Calculated properties

Task: estimate the HSE06 result for RbPBr6 [C2/m] (on the lattice of RbPCl6) (remark: doubtful).
Answer: calculated smallest valence-to-conduction band gap at the same k-point 1.614 eV